First-principles data

crystal & space group & system & functional & remark & result \\
\hline
Ti₅VAlC₃ & R3m & - & DFT (PBEsol) & - & magnetic moment 0.02 μB/atom \\
Y6Ag4AlGa & C2/m & +0.8% biaxial strain in the (010) plane & DFT (LDA) & - & density of states within about 0.4 eV of the Fermi level 0.893 states/eV per atom \\
manganese disilicide & P4/mmm & - & PET-OMat-S (machine-learned potential) & - & shear modulus (Hill average) 80.81 GPa; Young's modulus (Hill average) 209.0 GPa; elastic constant C11 324.1 GPa; elastic constant C12 43.86 GPa; elastic constant C13 110.9 GPa; elastic constant C33 350.0 GPa \\
LaScPtNiZn₄ & Amm2 & - & vdW-DF-C09 & doubtful: it includes the strain energy of another functional's geometry & formation energy -0.49 eV/atom \\